Calculated properties

* Rb2MgHg2Se4 (C2/m, #12): r²SCAN+rVV10 average volume per atom 28.5 Å^3/atom
* Mn2VI6 (C2/m, #12): r²SCAN+U+rVV10 average volume per atom 33.6 Å^3/atom
* Sc8AuGa2 (C2/m): r2SCAN average volume per atom 22.0 Å^3/atom
* Mo2C (R-3m): r2SCAN average volume per atom 12.4 Å^3/atom